Calculations on Mg substituting for Ni at the (110) twin boundary in MnP-type NiSi (substituting for Ni 2.7 Å from the boundary plane, one solute atom per 0.68 nm²) with r2SCAN (remark: not checked against measurements) yield an impurity segregation energy with respect to a substitutional lattice site in bulk NiSi (negative if bound) of -0.36 eV.